Simulation summary

With DFT-PBEsol, we obtain for rhombohedral CoNi₂Cu₂ in #160 (-1% biaxial strain in the (0001) plane) a density of states within about 0.2 eV of the Fermi level of 0.940 states/eV per atom, a spin polarisation near the Fermi level of -51.87 %, a largest spin moment on one atom of 1.565 μB, an energy relative to the unstrained cell of 2.993 meV/atom and a mean in-plane stress, positive in tension of -4.495 GPa.
With PW91, we obtain for hexagonal AuNi₂Sn in #187 a density of states within about 0.2 eV of the Fermi level of 0.573 states/eV per atom and a mean Fermi velocity of 4.321 10⁵ m/s.